When Li2AlInSeS3 (space group P1, #1) is calculated with r2SCAN+D4 (remark: doubtful: it includes the strain energy of another functional's geometry), the ΔE_mix vs. C2 Li2Al2SeS3 and C2 Li2In2SeS3 is -0.568 meV per atom.